Calculated properties

Within DFT (PBEsol), Si3Ge3N8 (space group R3) (+4.5% uniaxial strain along [0001]) (remark: doubtful) is found to have a harmonic mean of the directional hole effective masses of 1.315 m₀.
As2Te3 (space group C2/m, monoclinic) was studied in PBE+D3(BJ), where its computed Eg equals 0.17 eV. As measured, it has a band gap of 1.0 eV (298 K).
Nb2CN (space group Fd-3m, cubic) was studied in LAK, where its DOS near EF (about ±0.4 eV) equals 0.335 states/eV per atom.
Within hybrid DFT (HSE06), a nanosheet of ordered SiAs0.5P0.5 (isotropic in-plane strain of +2%) is found to have a computed Eg of 2.36 eV.